Within mBEEF, a neutral Mg vacancy (site 2 of 2) in Mg2SnSiN4 (P21) (32 atoms per supercell, pure elements as reference) (remark: doubtful: it includes the strain energy of another functional's geometry) is found to have a defect formation enthalpy ΔH_f of 6.54 eV. A neutral Ag vacancy in Ag3Zn3In (P63/m) (28 atoms per supercell, pure elements as reference) was studied in DFT-PBEsol, where its defect formation enthalpy ΔH_f equals 0.59 eV.